{"formula": "F⁺ fragment ion production via e⁻ + SOF2 → SOF + F⁺ + 2e⁻ in the gas phase", "xc": "PBE0-D3(BJ)//ωB97X-D3(BJ)", "remark": "not checked against measurements", "thermochemical onset at 0 K [eV]": 21.30}
{"formula": "gas-phase dissociative ionization e⁻ + AlBr3(NCMe) → AlBr2(NCMe)⁺ + Br + 2 e⁻", "case": "NCMe: acetonitrile", "xc": "B2GP-PLYP-D3(BJ)//ωB97X-D3(BJ)", "remark": "not checked against measurements", "thermochemical onset at 0 K [eV]": 10.15}
{"formula": "dissociative electron capture by GeCl3(OAc) in the gas phase giving GeCl3 + OAc⁻", "xc": "ωB97M-V//ωB97X-D3(BJ)", "remark": "not checked against measurements", "thermochemical onset at 0 K [eV]": 0.57}
{"formula": "the gas-phase dissociative electron attachment e⁻ + Ga(O2CH) → Ga + O2CH⁻", "xc": "B2GP-PLYP-D3(BJ)//ωB97X-D3(BJ)", "remark": "not checked against measurements", "thermochemical onset at 0 K [eV]": 1.34}
{"formula": "the gas-phase dissociative ionization e⁻ + InMe2(AsH3) → InMe2⁺ + AsH3 + 2 e⁻", "xc": "CCSD(T)//ωB97X-D3(BJ)", "remark": "not checked against measurements", "thermochemical onset at 0 K [eV]": 6.02}
{"formula": "gas-phase reaction e + GeF(NH2) → NH2⁺ + GeF + 2e", "xc": "B2GP-PLYP-D3(BJ)//ωB97X-D3(BJ)", "remark": "not checked against measurements", "thermochemical onset at 0 K [eV]": 14.95}
{"formula": "gas-phase dissociative ionization e⁻ + GaCl3(NCMe) → GaCl3 + MeCN⁺ + 2 e⁻", "case": "NCMe: acetonitrile", "xc": "ωB97M-V//ωB97X-D3(BJ)", "remark": "not checked against measurements", "thermochemical onset at 0 K [eV]": 12.76}
{"formula": "Br⁻ + MnBr2⁺ ion-pair channel of gas-phase MnBr3 under electron impact", "xc": "CCSD(T)//ωB97X-D3(BJ)", "remark": "not checked against measurements", "thermochemical onset at 0 K [eV]": 8.13}
{"formula": "gas-phase dissociative electron attachment e⁻ + Si(OMe)4 → Si(OMe)3⁻ + OCH3", "xc": "PBE0-D3(BJ)//ωB97X-D3(BJ)", "remark": "not checked against measurements", "thermochemical onset at 0 K [eV]": 3.71}
{"formula": "the gas-phase dissociative electron attachment e⁻ + NbCl5(AsH3) → NbCl4(AsH3)⁻ + Cl", "xc": "B2GP-PLYP-D3(BJ)//ωB97X-D3(BJ)", "remark": "not checked against measurements", "thermochemical onset at 0 K [eV]": 0.62}
{"formula": "gas-phase dissociative ionization e⁻ + Hguan → CH3CHNC(N(CH3)2)NHCH(CH3)2 + CH3⁺ + 2 e⁻", "case": "parent molecule: N,N'-diisopropyl-N'',N''-dimethylguanidine", "xc": "ωB97M-V//ωB97X-D3(BJ)", "thermochemical onset at 0 K [eV]": 12.98}
{"formula": "the gas-phase dissociative electron attachment e⁻ + MgCp(NCO) → Mg(NCO)⁻ + Cp", "xc": "B2GP-PLYP-D3(BJ)//ωB97X-D3(BJ)", "remark": "not checked against measurements", "thermochemical onset at 0 K [eV]": 2.06}
{"formula": "gas-phase dissociative electron attachment e⁻ + PCl2(OEt) → PCl(OEt)⁻ + Cl", "xc": "r2SCAN-D4//ωB97X-D3(BJ)", "remark": "not checked against measurements", "thermochemical onset at 0 K [eV]": 2.61}
{"formula": "gas-phase dissociative ionization e⁻ + Al(NEtMe)2 → Al(NEtMe) + NEtMe⁺ (rearranged) + 2 e⁻", "xc": "ωB97M-V//ωB97X-D3(BJ)", "remark": "not checked against measurements", "thermochemical onset at 0 K [eV]": 6.98}
{"formula": "gas-phase dissociative electron attachment e⁻ + Zr(SiMe3)Cl3 → ZrCl3⁻ + SiMe3", "xc": "PBE0-D3(BJ)//ωB97X-D3(BJ)", "remark": "not checked against measurements; a ground state's spin is unsure", "thermochemical onset at 0 K [eV]": 1.08}
{"formula": "gas-phase ion-pair formation e⁻ + AlCl2(NMe2) → AlCl2⁻ + NMe2⁺ + e⁻", "xc": "PBE0-D3(BJ)//ωB97X-D3(BJ)", "remark": "not checked against measurements; a ground state's spin is unsure; the ion is taken intact, though it has a lower isomer", "thermochemical onset at 0 K [eV]": 10.24}
{"formula": "gas-phase ion-pair formation e⁻ + BMe(NEtMe) → B(NEtMe)⁺ + CH3⁻ + e⁻", "xc": "PBE0-D3(BJ)//ωB97X-D3(BJ)", "remark": "not checked against measurements", "thermochemical onset at 0 K [eV]": 10.94}
{"formula": "gas-phase dissociative electron attachment e⁻ + ZrMeF → ZrF⁻ + CH3", "xc": "PBE0-D3(BJ)//ωB97X-D3(BJ)", "remark": "not checked against measurements; a ground state's spin is unsure", "thermochemical onset at 0 K [eV]": 2.18}
{"formula": "the gas-phase dissociative ionization e⁻ + H2O → OH⁺ + H + 2 e⁻", "xc": "B2GP-PLYP-D3(BJ)//ωB97X-D3(BJ)", "remark": "not checked against measurements", "thermochemical onset at 0 K [eV]": 17.85}
{"formula": "gas-phase dissociative electron attachment e⁻ + WCp(CO)2(NO) → W(CO)2(NO) + Cp⁻", "xc": "r2SCAN-D4//ωB97X-D3(BJ)", "remark": "not checked against measurements", "thermochemical onset at 0 K [eV]": 3.78}
{"formula": "gas-phase dissociative electron attachment e⁻ + TiF2(NMe2)2 → TiF(NMe2)2 + F⁻", "xc": "ωB97M-V//ωB97X-D3(BJ)", "remark": "not checked against measurements", "thermochemical onset at 0 K [eV]": 2.65}
{"formula": "gas-phase dissociative electron attachment e⁻ + Si(GeH3)(OMe)3 → Si(GeH3)(OMe)2⁻ + OCH3", "xc": "r2SCAN-D4//ωB97X-D3(BJ)", "remark": "not checked against measurements", "thermochemical onset at 0 K [eV]": 3.20}
{"formula": "gas-phase electron-impact dissociative ionization e + SnCl3Br → SnCl3⁺ + Br + 2e", "xc": "r2SCAN-D4//ωB97X-D3(BJ)", "remark": "not checked against measurements", "thermochemical onset at 0 K [eV]": 11.75}
{"formula": "electron-induced ion-pair dissociation of gaseous W(CO)3(NH3) into NH3⁺ and W(CO)3⁻", "xc": "r2SCAN-D4//ωB97X-D3(BJ)", "remark": "not checked against measurements", "thermochemical onset at 0 K [eV]": 9.65}
{"formula": "Cl⁻ + ScClBr⁺ ion-pair channel of gas-phase ScCl2Br under electron impact", "xc": "ωB97M-V//ωB97X-D3(BJ)", "remark": "not checked against measurements", "thermochemical onset at 0 K [eV]": 8.65}
{"formula": "the gas-phase dissociative ionization e⁻ + SiCl2(py) → SiCl2⁺ + pyridine + 2 e⁻", "case": "py: pyridine", "xc": "r2SCAN-D4//ωB97X-D3(BJ)", "remark": "not checked against measurements", "thermochemical onset at 0 K [eV]": 10.41}
{"formula": "the gas-phase ion-pair formation e⁻ + SiFBrI → SiFI⁺ + Br⁻ + e⁻", "xc": "CCSD(T)//ωB97X-D3(BJ)", "remark": "not checked against measurements", "thermochemical onset at 0 K [eV]": 8.25}
{"formula": "gas-phase dissociative electron attachment e⁻ + GaBr3(PMe3) → GaBr3⁻ + PMe3", "xc": "PBE0-D3(BJ)//ωB97X-D3(BJ)", "remark": "not checked against measurements", "thermochemical onset at 0 K [eV]": -0.42}
{"formula": "gas-phase dissociative ionization e⁻ + 1,3,5-C6H3F3 → C6H3F2⁺ (SMILES Fc1c[c]cc(F)c1) + F + 2 e⁻", "case": "parent molecule: 1,3,5-trifluorobenzene", "xc": "PBE0-D3(BJ)//ωB97X-D3(BJ)", "thermochemical onset at 0 K [eV]": 14.31}
{"formula": "gas-phase dissociative ionization e⁻ + SiMeF → SiF⁺ + CH3 + 2 e⁻", "xc": "CCSD(T)//ωB97X-D3(BJ)", "remark": "not checked against measurements", "thermochemical onset at 0 K [eV]": 10.56}
{"formula": "dissociative electron capture by Mo(OH)3 in the gas phase giving Mo(OH)2 + OH⁻", "xc": "CCSD(T)//ωB97X-D3(BJ)", "remark": "not checked against measurements", "thermochemical onset at 0 K [eV]": 2.67}
{"formula": "gas-phase dissociative ionization e⁻ + Ru(MeCp)(NH2) → Ru(MeCp)⁺ + NH2 + 2 e⁻", "xc": "PBE0-D3(BJ)//ωB97X-D3(BJ)", "remark": "not checked against measurements", "thermochemical onset at 0 K [eV]": 9.46}